{"formula": "O interstitial in amorphous In-Zn-O (In:Zn = 1:1)", "case": "at a site where it rests at charge 0 as a peroxide ion, with O bonded to Zn at 2.04 Å, In at 2.19 Å, In at 2.21 Å, and O bonded to Zn at 2.16 Å, In at 2.23 Å, Fermi level at the conduction band minimum, against ½O2", "xc": "r2SCAN", "remark": "a learned potential made the glass; not checked against measurements, and a related check on crystals missed; one site in one model", "defect formation energy, q = 0 [eV]": 0.70}
{"formula": "Sr-doped tetragonal (P42/nmc) HfO₂ with Sr on 6.25% of cation sites and compensating vacancies on 3.12% of O sites", "case": "clamped to the polar phase's (111) plane at 0% biaxial strain, in its own lowest orientation, one quasi-random Hf30Sr2O62 cell", "xc": "LDA", "remark": "the same calculation in r2SCAN+rVV10 missed its lab check; the tetragonal cell is distorted, and is tetragonal only on average; linear only in small fields", "one third of the trace of the static dielectric tensor at fixed strain": 28.1, "static permittivity normal to the film at fixed strain, with its fourfold axis at about 55° to the film's normal": 30.2, "lowest eigenvalue of the clamped static dielectric tensor": 23.2, "median principal value of the static relative permittivity tensor, constant strain": 30.2, "highest principal static relative permittivity at constant strain": 31.1}
{"formula": "non-crystalline In-Ga oxide of metal composition In:Ga = 3:1", "case": "O atom (bonded to 4 In; 3.37 Å from the defect) at interstitial H (charge -1; as a hydroxyl; nearest metals Ga at 2.5 Å, Ga at 2.5 Å, In at 2.5 Å, In at 2.6 Å and In at 2.7 Å)", "xc": "r2SCAN", "remark": "such values missed their lab check; a learned potential made the glass; metals trap two of the electrons, and in HSE06 such forms are almost never as stable as charge +1", "¹⁷O quadrupole coupling constant (C_Q) [MHz]": -1.68, "electric field gradient asymmetry parameter": 0.62}
{"formula": "gas-phase reaction BH2(OSiMe3) → BH + SiMe3(OH)", "xc": "r2SCAN-D4//PBE0-D3(BJ)", "remark": "not checked against measurements; the program warned about an electronic state", "reaction enthalpy ΔH_r at T = 298 K [kJ/mol]": 512.8}
{"formula": "quartz (SiO₂)", "sg": "P3₂21, trigonal", "case": "(C_O–Hᵢ) defect complex, charge +1, atom: O with 2 Si at 1.61 to 1.64 Å, 2.6 Å from the defect", "xc": "HSE06 ΔSCF on r2SCAN geometries", "remark": "such values missed their lab check", "O 1s XPS chemical shift relative to the defect-free host [eV]": 1.05}
{"formula": "L12 Al3Zr(111) under a thin melt-quenched Al2O3 layer", "case": "layer of 52 atoms per nm², mean of 2 samples, 116 Å² surface cell", "xc": "LAK + Boltzmann transport", "remark": "the same calculation in r2SCAN missed its lab check on pure metals; a learned potential made the layer; a wider cell would probably scatter more", "complement of the specularity parameter, 1 - p (0 for specular scattering)": 0.621, "Δρ·d per surface, thick-film limit [μΩ cm nm]": 10.92}
{"formula": "Hf₀.₅Zr₀.₅O₂ in the polar orthorhombic Pca2_1 phase", "case": "(101) film at +2% biaxial strain, one quasi-random Hf16Zr16O64 cell", "xc": "LDA", "remark": "not checked against measurements", "one third of the trace of the static dielectric tensor at fixed strain": 25.0, "through-thickness static dielectric constant at fixed strain": 22.5, "mean optical dielectric constant": 5.33, "static relative permittivity ε_r along the long axis a at constant strain": 21.0, "ε_b at fixed strain (static)": 28.6, "static dielectric constant along the polar c axis at fixed strain": 25.3}
{"formula": "(O₂)_i in low-density a-InGaZnO₄ (ρ = 5.53 g cm⁻³)", "case": "mean over sites beside voids", "xc": "HSE06", "remark": "a learned potential made the glass; not checked against measurements, and a related check on crystals missed", "effective electron correlation energy (U) [eV]": 0.20}
{"formula": "splitting of CCHCHCHCC* into CHCHCHC* and C2* on the Al₃Ti(110) surface with aluminum as the outermost layer", "xc": "optB88-vdW//rev-vdW-DF2", "remark": "not checked against measurements", "ΔE_r (each adsorbed species calculated separately) [eV]": -0.13}
{"formula": "gas-phase fragmentation of the IrH₂⁻ anion to H⁻ and neutral IrH", "xc": "ωB97M-V//ωB97X-D3(BJ)", "remark": "not checked against measurements; a ground state's spin is unsure", "fragmentation energy at 0 K [eV]": 3.00}
{"formula": "H-terminated Si(100)-(2×1) (one H per dimer atom)", "case": "band of the O-C stretch of CH3 bonded to O (mixed with the skeletal bend at Si bonded to C, two O and Si; 3 modes per cell) at the reacting site after the step Si-H* + Si(nPr)(OMe)3 → Si-Si(nPr)(OMe)2* + MeOH, 1.2 nm² cell", "xc": "r2SCAN+rVV10", "remark": "not checked against measurements; this method's intensities are noisy on Si and Ge, and weak ones by twofold or more; the product may have lower forms", "surface-normal component of the infrared intensity per cell [km/mol]": 41}
{"formula": "non-polar orthorhombic (Pbcn) HfO2 with Y on 3.12% of the cation sites, Gd on 3.12% of the cation sites and compensating vacancies on 1.56% of the O sites", "case": "stress-free, one quasi-random Hf30YGdO63 cell", "xc": "PBEsol", "remark": "not checked against measurements", "relative energy (polar Pca2_1 phase = 0) [meV per formula unit]": 83.9}
{"formula": "zinc-blende SiGe", "sg": "F-43m", "case": "interstitial H, an ordered alloy, charge 0, spin 1/2, about C3v symmetry, nucleus: Si with 4 Ge at 2.40 to 2.41 Å and 1 H at 2.54 Å, 5.92 Å from the atom with the most spin, mean of 3 alike", "xc": "r2SCAN on HSE06 geometries", "remark": "this charge is never the stable one; probably depends on the cell's size; sensitive to the k-mesh; the isotropic part lacks core polarization", "²⁹Si Fermi contact term [MHz]": -3.18, "axial component b of the ²⁹Si hyperfine tensor (A∥ = a + 2b) [MHz]": -2.33}
{"formula": "Pca2₁ Hf₀.₅Zr₀.₅O₂ with 6.25% Ce on the cation sites", "case": "(001) film at -2% biaxial strain, one quasi-random Hf15Zr15Ce2O64 cell, uniform polarization reversal with the polar and spacer layers swapping roles", "xc": "LDA", "remark": "not checked against measurements", "polarization switching barrier [meV per formula unit]": 40.0, "energy of the switched state relative to the initial state, with the dopant sites unchanged [meV per formula unit]": -0.5, "half of the polarisation reversal 2P_s along the c-axis [μC/cm2]": 58.4}
{"formula": "non-crystalline In–Ga–Zn oxide with [In]:[Ga]:[Zn] = 1:2:1", "case": "In atom (with a share of the trapped electrons; neighbours O at 2.12, 2.14, 2.22, 2.31 and 2.52 Å; nearest metal Ga at 2.60 Å; 4.31 Å from the defect) at interstitial H (charge -1; as a hydroxyl; nearest metals Ga at 2.4 Å, In at 2.5 Å, Ga at 2.8 Å, Ga at 2.9 Å and In at 3.0 Å)", "xc": "r2SCAN", "remark": "such values missed their lab check, which had only other elements; a learned potential made the glass; it may ionize in a larger cell; metals trap two of the electrons, and in HSE06 such forms are almost never as stable as charge +1; includes a lasting rearrangement of the glass", "C_Q (e²qQ/h) of ¹¹⁵In [MHz]": 318, "electric field gradient asymmetry parameter": 0.56}
{"formula": "sapphire (Al₂O₃)", "case": "(V_O–Hᵢ) defect complex, charge -3, atom: Al with 1 H at 1.66 Å, 3 O at 2.00 to 2.59 Å and 4 Al at 2.50 to 2.59 Å, 1.1 Å from the defect", "xc": "HSE06 ΔSCF on r2SCAN geometries", "remark": "such values missed their lab check, which had only other elements", "Al 2p XPS chemical shift relative to the defect-free host [eV]": -3.98}